Y3CuZnAg (I4/mmm) / HSE (remark: doubtful: the k-mesh, or the interpolation on it, may be too coarse) / energy of mixing from Y3CuZn2 and Y3CuAg2 in the P4/mmm structure: 7.678 meV/atom
tetragonal Y₆Cu₂ZnAg₃ intermetallic (I4mm) / r²SCAN+D3(BJ) (remark: doubtful: the k-mesh, or the interpolation on it, may be too coarse) / energy of mixing from Y3CuZn2 and Y3CuAg2 in the P4/mmm structure: 4.034 meV/atom